At the PBEsol (partly with r²SCAN force constants) + T-matrix and Boltzmann transport level, As in an interstitial position (Asᵢ) in GaP (BTE-RTA, T = 300 K, q = -1, n_def = 1e20 cm⁻³, carrier-phonon scattering not included) (remark: the same calculation in r2SCAN missed its lab check on dopants that give free carriers; the defect's scattering is probably a little low; from a small supercell, whose images affect the defect strongly) shows a phonon frequency (below which 50% of the heat is carried) of 1.6 THz and a phonon mean free path (below which 50% of the heat is carried) of 75 nm. According to r²SCAN + T-matrix and Boltzmann transport, a P-for-Al substitution (P_Al) in AlSb (1 × 10²⁰ cm⁻³ defects in the +1 charge state, 1 unpaired electron each, at 300 K in the relaxation time approximation, excluding scattering by free carriers) (remark: this method missed its lab check on dopants that give free carriers; the defect's scattering is probably a little low; leaves out scattering by the defect's spin or reorientation) has a phonon frequency (below which 50% of the heat is carried) of 1.6 THz and a phonon mean free path (below which 50% of the heat is carried) of 180 nm. At the PBEsol (partly with r²SCAN force constants) + T-matrix and Boltzmann transport level, a Mo-for-Si substitution (Mo_Si) in 4H-SiC (4H, Si(k) site, q = +1, 1 unpaired electron, phonon scattering by free carriers neglected, 1e20 defects/cm³, T = 300 K, relaxation-time approximation) (remark: the same calculation in r2SCAN missed its lab check on dopants that give free carriers; the defect's scattering is probably a little low; leaves out scattering by the defect's spin or reorientation; rough, as its electronic state depends on the k-points; the force constants are rough; sensitive to a small gap between the defect's levels) shows a phonon frequency (below which 50% of the heat is carried) of 2.3 THz and a phonon mean free path (below which 50% of the heat is carried) of 1400 nm. According to r²SCAN + T-matrix and Boltzmann transport, a substitutional S atom (S_Si) in Si (1e20 neutral defects per cm³ at 300 K, in the relaxation time approximation) (remark: this method missed its lab check; rough, as its electronic state depends on the k-points; sensitive to a small gap between the defect's levels) has a phonon frequency (below which 50% of the heat is carried) of 1.5 THz and a phonon mean free path (below which 50% of the heat is carried) of 730 nm. According to PBEsol (partly with r²SCAN force constants) + T-matrix and Boltzmann transport, Al in an interstitial position (Alᵢ) in beta-Ga₂O₃ (C2/m) (BTE-RTA, T = 300 K, q = +3, n_def = 1e20 cm⁻³, carrier-phonon scattering not included) (remark: the same calculation in r2SCAN missed its lab check on dopants that give free carriers; the defect's scattering is probably a little low) has a phonon frequency (below which 50% of the heat is carried) of 1.6 THz and a phonon mean free path (below which 50% of the heat is carried) of 84 nm. At the r²SCAN + T-matrix and Boltzmann transport level, a Pb-for-In substitution (Pb_In) in ZnInGaO₄ (R3m) (modeled as ordered, q = +1 defects at 1E20/cm³, 300 K, single-mode relaxation-time approximation, no phonon scattering by electrons or holes) (remark: this method missed its lab check on dopants that give free carriers; the defect's scattering is probably a little low; the real, disordered material conducts heat much less well) shows a phonon frequency (below which 50% of the heat is carried) of 1.6 THz and a phonon mean free path (below which 50% of the heat is carried) of 180 nm. At the r²SCAN + T-matrix and Boltzmann transport level, a Mo-for-In substitution (Mo_In) in InN (BTE-RTA, T = 300 K, q = +3, n_def = 1e20 cm⁻³, carrier-phonon scattering not included) (remark: this method missed its lab check on dopants that give free carriers; the defect's scattering is probably a little low; the change in the bonds probably reaches beyond the atoms calculated) shows a phonon frequency (below which 50% of the heat is carried) of 1.5 THz and a phonon mean free path (below which 50% of the heat is carried) of 480 nm. At the r²SCAN + T-matrix and Boltzmann transport level, a Re-for-Ga substitution (Re_Ga) in GaN (defect charge +2, spin moment 2 μB, concentration 1·10²⁰ cm⁻³, RTA solution at T = 300 K, neglecting scattering by free electrons and holes) (remark: this method missed its lab check on dopants that give free carriers; the defect's scattering is probably a little low; leaves out scattering by the defect's spin or reorientation) shows a phonon frequency (below which 50% of the heat is carried) of 1.8 THz and a phonon mean free path (below which 50% of the heat is carried) of 780 nm. According to r²SCAN + T-matrix and Boltzmann transport, a S-for-O substitution (S_O) in rutile SnO₂ (P4₂/mnm) (1e20 neutral defects per cm³ at 300 K, in the relaxation time approximation) (remark: this method missed its lab check) has a phonon frequency (below which 50% of the heat is carried) of 2.6 THz and a phonon mean free path (below which 50% of the heat is carried) of 74 nm. At the PBEsol (partly with r²SCAN force constants) + T-matrix and Boltzmann transport level, As on Mg's site in MgO (Fm-3m) (neutral, 1 unpaired electron, 1e20 defects/cm³, 300 K, relaxation-time approximation) (remark: the same calculation in r2SCAN missed its lab check; leaves out scattering by the defect's spin or reorientation) shows a phonon frequency (below which 50% of the heat is carried) of 6.3 THz and a phonon mean free path (below which 50% of the heat is carried) of 18 nm. At the r²SCAN + T-matrix and Boltzmann transport level, Nb on Ga's site in zinc-blende GaAs (F-43m) (charge +1, 1 unpaired electron, no free-carrier scattering, 1e20 defects/cm³, 300 K, relaxation-time approximation) (remark: this method missed its lab check on dopants that give free carriers; the defect's scattering is probably a little low; leaves out scattering by the defect's spin or reorientation; sensitive to a small gap between the defect's levels) shows a phonon frequency (below which 50% of the heat is carried) of 1.6 THz and a phonon mean free path (below which 50% of the heat is carried) of 120 nm. According to PBEsol (partly with r²SCAN force constants) + T-matrix and Boltzmann transport, C in an interstitial position (Cᵢ) in ZnO (1 × 10²⁰ cm⁻³ defects in the +1 charge state, 1 unpaired electron each, at 300 K in the relaxation time approximation, excluding scattering by free carriers) (remark: the same calculation in r2SCAN missed its lab check on dopants that give free carriers; the defect's scattering is probably a little low; leaves out scattering by the defect's spin or reorientation; from a small supercell, whose images affect the defect strongly; rough, as an atom is too loosely held to be harmonic) has a phonon frequency (below which 50% of the heat is carried) of 1.7 THz and a phonon mean free path (below which 50% of the heat is carried) of 110 nm. At the r²SCAN + T-matrix and Boltzmann transport level, a Ru-for-In substitution (Ru_In) in bixbyite In₂O₃ (Ia3̄) (S₆ In site, charge state +2, 3 unpaired electrons, phonon scattering by free carriers neglected, 1e20 cm⁻³ defects, 300 K, relaxation-time approximation) (remark: this method missed its lab check on dopants that give free carriers; the defect's scattering is probably a little low; leaves out scattering by the defect's spin or reorientation; the change in the bonds probably reaches beyond the atoms calculated) shows a phonon frequency (below which 50% of the heat is carried) of 1.5 THz and a phonon mean free path (below which 50% of the heat is carried) of 130 nm. According to r²SCAN + T-matrix and Boltzmann transport, an Al-for-Zn substitution (Al_Zn) in ZnSe (BTE-RTA, T = 300 K, q = +1, n_def = 1e20 cm⁻³, carrier-phonon scattering not included) (remark: this method missed its lab check on dopants that give free carriers; the defect's scattering is probably a little low) has a phonon frequency (below which 50% of the heat is carried) of 1.3 THz and a phonon mean free path (below which 50% of the heat is carried) of 130 nm.